First-principles data

Calculations on C_O in alpha-zinc metaphosphate (Wyck. 8f, x/a = 0.15, y/b = 0.26, z/c = 0.19) with HSE06 yield a transition level (4+/2+) above E_v of 1.49 eV, a transition level (4+/2+) below E_c of 5.59 eV, a double donor level (2+/+) above E_v of 2.03 eV, a double donor level (2+/+) below E_c of 5.05 eV, a double acceptor level (-/2-) above E_v of 3.89 eV and a double acceptor level (-/2-) below E_c of 3.19 eV.
Calculations on a dilute Sc dopant in AlTi4N3 MAX phase with r²SCAN (remark: it replaces Ti) yield a ΔH_sol at saturation of 0.13 eV and a volume change of the host lattice of 3.2 Å³ per solute atom.